DFT results

triclinic Al<sub>2</sub>Si<sub>2</sub>S<sub>3</sub>O<sub>3</sub> in P1, #1 was studied in HISS (remark: doubtful: the cell and its end members may not have kept one structure), where its energy relative to the composition-weighted average of AlSiO<sub>3</sub> and AlSiS<sub>3</sub> in their P-31m forms equals 125.3 meV per atom.
monoclinic Al<sub>2</sub>Si<sub>2</sub>SO<sub>5</sub> in Cm, #8 was studied in vdW-DF3-opt1, where its energy relative to the composition-weighted average of AlSiO<sub>3</sub> and AlSiS<sub>3</sub> in their P-31m forms equals 64.27 meV per atom.